| crystal | space group | case | functional | remark | result |
|---|---|---|---|---|---|
| alpha-LiAlO$_2$(11-20) surface | - | 7.1 Å thick layer | GGA-PBEsol | - | ionization energy 5.73 eV |
| LiAgF$_2$(10-10) surface | R-3m | 3.4 Å thick layer | GGA-PBEsol | - | computed band gap 0.00 eV |
| HfPdSi | Pnma | neutral Pd vacancy, 24-atom cell, from the pure elements | GGA-PBEsol | doubtful: it includes the strain energy of another functional's geometry | formation energy 3.08 eV |
| ordered In$_{0.25}$Al$_{0.5}$Ga$_{0.25}$As$_{0.75}$Sb$_{0.25}$(010) surface | Cm | 4.2 Å thick layer | DFT-LDA | - | computed smallest direct gap 1.764 eV |
| RbZn$_4$As$_3$ | P4/mmm | - | DFT-LDA | - | computed gap between filled and empty levels 0.000 eV |
| L12 Pt$_3$Al(111) surface | - | 4.5 Å thick layer | RPBE | - | density of states within about 0.2 eV of the Fermi level 0.938 states/eV per atom |
| Zr$_2$AlAsTe$_2$ | P-4m2 | lead replacing aluminum (PbAl), 1 in every 4 substituted | GGA-PBE | - | lattice constant a 3.921 Å; lattice constant c 8.742 Å; mean distance from the doped site to its 8 nearest neighbours 2.954 Å |
| ordered Ga$_{0.5}$Al$_{0.5}$P$_{0.25}$As$_{0.75}$ | Amm2 | - | MACE-MPA-0 (machine-learned potential) | - | shear modulus (Hill average) 37.01 GPa; Young's modulus (Hill average) 95.79 GPa |
| B$_4$Sb$_3$P | P-43m | - | DFT-LDA | - | volume 15.7 Å³/atom |
| fergusonite LaNbO4 | C2/c | Ba substituting for La, 1 in 4 | GGA-PBE | - | lattice constant a 7.767 Å; lattice constant b 11.87 Å; lattice constant c 5.486 Å; mean distance from the doped site to its 8 nearest neighbours 2.690 Å; change in volume per atom 3.756 % |
| ZrSiC$_2$(11-20) surface | R3m | 6.6 Å thick layer | DFT-LDA | - | electron affinity 3.20 eV |
| Ru$_2$Pt(110) surface | C2/m | 7.8 Å thick layer | GGA-PBEsol | - | work function 4.74 eV |